First-principles data

Crystal	Space group	System	Method	Remark	Substitution energy [eV]
MgCd2STe2	Cm	Se substituting for Te (next to 2 Cd and 2 Mg), 1 in 12	hybrid DFT (HSE06)	doubtful: it includes the strain energy of another functional's geometry	-0.5
tetragonal Sn6Ru4Y	I-42m, no. 121	bismuth atom occupying a tin lattice site (Bi_{Sn}) (site 1 of 2), site fraction 1/18	MACE-MPA-0 (machine-learned potential)	-	0.9
NbS3-I	P-1, no. 2	germanium atom occupying a sulfur lattice site (Ge_{S}) (site 4 of 6), site fraction 1/24	optB88-vdW	doubtful: it includes the strain energy of another functional's geometry	2.5
W2C	P-31m	Mo substituting for W, 1 in 18	r2SCAN+rVV10	-	-0.2
CaInAlF6	P312	La substituting for Ca, 1 in 6	DFT (r2SCAN)	-	1.4
tetragonal NiRuY2	P4/mmm, no. 123	lutetium atom occupying an yttrium lattice site (Lu_{Y}), site fraction 1/16	hybrid DFT (HSE06)	-	-0.2
full-Heusler GaCo2Fe	-	gold atom occupying a cobalt lattice site (Au_{Co}), site fraction 1/16	DFT-PBEsol	-	1.4
Pd2B	Pnnm	Ga substituting for B, 1 in 8	optB88-vdW	doubtful: it includes the strain energy of another functional's geometry	0.4
RuIr3Si2	Pmc21	Au substituting for Ir (next to 6 Ir, 2 Ru and 5 Si), 1 in 12	hybrid DFT (HSE06)	-	1.6
hexagonal Ga3Pd2RhMg3	P-62m, no. 189	tin atom occupying a magnesium lattice site (Sn_{Mg}), site fraction 1/9	DFT-PBEsol	-	0.3
1T-NbS2	P-3m1	As substituting for S, 1 in 18	OFR2	doubtful: it includes the strain energy of another functional's geometry	1.6
orthorhombic MgSiPAs	I212121, no. 24	selenium atom occupying an arsenic lattice site (Se_{As}), site fraction 1/10	TM	doubtful: it includes the strain energy of another functional's geometry	0.4
monoclinic Al4In3As5Sb2	Cm, no. 8	lead atom occupying an indium lattice site (Pb_{In}) (site 2 of 3), site fraction 1/9	DFT (r2SCAN)	-	1.5
hexagonal PuH3	P63/mmc, no. 194	hafnium atom occupying a plutonium lattice site (Hf_{Pu}), site fraction 1/6	BLYP	not the ground state; doubtful: it includes the strain energy of another functional's geometry	0.4
hexagonal Ga2Ag3Ca	P6/mmm, no. 191	silicon atom occupying a gallium lattice site (Si_{Ga}), site fraction 1/12	DFT (r2SCAN)	-	0.6
Ca2Mg3Ir	P63/mmc	Zr substituting for Ca, 1 in 12	r2SCAN+D3(BJ)-ATM+SOC	doubtful: it includes the strain energy of another functional's geometry	0.2